A Te_{P} center in a sheet of P (substitution level 1/48) was studied in PBEsol+D3(BJ) (remark: doubtful: it includes the strain energy of another functional's geometry), where its substitution energy equals 1.45 eV.
tetragonal Dy₂CuGa (P4/mmm, tetragonal) was studied in DFT-PBEsol (remark: not the ground state), where its net moment equals 2.36 μB/atom.
a (101̄0)-oriented hexagonal MnCoGe surface (P6̄2m, hexagonal) (5.3 Å thick film) was studied in hybrid DFT (HSE06), where its net moment equals 1.69 μB/atom.
a (100)-oriented tetragonal CdZn₂SeTe₂ surface (I4̄m2, tetragonal) (6.4 Å thick film) was studied in hybrid DFT (HSE06), where its surface energy equals 0.28 J/m2.